r2SCAN meta-GGA gives an O atom (bonded to 3 Ga and 1 Zn; to 2 Ga and 1 Zn without the defect; 3.60 Å from the defect) at interstitial H (charge -1; as a hydroxyl; nearest metals Ga at 2.2 Å, Ga at 2.2 Å, Zn at 2.4 Å, Ga at 2.9 Å and Ga at 3.1 Å) in non-crystalline Ga-Zn oxide of metal composition Ga:Zn = 2:1 (remark: not checked against measurements; a learned potential made the glass; metals trap two of the electrons; without the cell's charged background, about 0.2 eV higher per unit of positive charge; with the core hole its sign may differ) an initial-state O 1s binding energy relative to the average for oxygen in the defect-free film of -0.35 eV and a ΔEB(O 1s, initial state) with respect to the same site in the defect-free cell of -0.81 eV.

LAK on r2SCAN geometries gives an O atom (bonded to 3 In and 1 Zn at 2.09 to 2.28 Å) in amorphous In-Zn oxide (In:Zn = 2:1) (defect-free, quenched sample 7) (remark: such values missed their lab check; a learned potential made the glass) a C_Q(¹⁷O) of 2.04 MHz.

r2SCAN on HSE06 geometries gives a hydrogen interstitial defect next to hafnium-site indium in monoclinic HfO2 (P2_1/c) (charge -1, spin 1/2, about C1 symmetry, nucleus: Hf with 7 O at 2.05 to 2.23 Å, 3.35 Å from the atom with the most spin) (remark: this charge is never the stable one) a spin-up minus spin-down electron count in the atom's Voronoi cell of 0.035 electrons.

transition-state theory with Eckart tunneling on PBE0-D3(BJ)//ωB97X-D3(BJ) gives the homogeneous gas reaction in which SiHI2CH3 and Al(CH3)3 swap ligands to yield SiI2(CH3)2 and AlH(CH3)2 (remark: not checked against measurements) a log10(k∞/cm³ molecule⁻¹ s⁻¹) at 100 °C of -25.6, a log10(k∞/cm³ molecule⁻¹ s⁻¹) at 200 °C of -23.6, a log10(k∞/cm³ molecule⁻¹ s⁻¹) at 300 °C of -22.2 and a log10(k∞/cm³ molecule⁻¹ s⁻¹) at 400 °C of -21.2.